Computed values

amorphous SiO2 with 4.1 OH/nm², band of the twist of CH2 bonded to C and N (mixed with the rock of CH3 bonded to C; 3 modes per cell) at the reacting site after the step O-H* + Hf(NEtMe)4 → O-Hf(NEtMe)3* + HNEtMe, cell area 1.5 nm² by r²SCAN+rVV10 (remark: not checked against measurements; one small patch, and a learned potential made the glass; the product may have lower forms) -> infrared intensity (per cell, field normal to the surface) 8.5 km/mol
pristine Si(001)(2×1), band of the antisymmetric Si-Cl stretch of Cl bonded to Si (one mode per cell) at the reacting site after the step SiH2Cl2(g) → SiHCl2* + H* (at neighbouring atoms of two dimers in one row (bare Ge and bare Ge)), cell area 2.4 nm² by rev-vdW-DF2 (remark: not checked against measurements; the product may have lower forms) -> infrared intensity (per cell, field normal to the surface) 15 km/mol